DFT results

bare (-111) surface of monoclinic HfO2, S atom (bonded to H and C, and to Hf of the surface; donating an H bond to O) of intact adsorbed EtSH, adsorbed at an areal density of 0.76/nm²
functional: PBEsol ΔSCF on r2SCAN+rVV10 geometries
remark: not checked against measurements; at best metastable, as a reacted form is lower
S 2p3/2 core-level shift relative to S bonded to H and C in gas-phase ethanethiol: -0.82 eV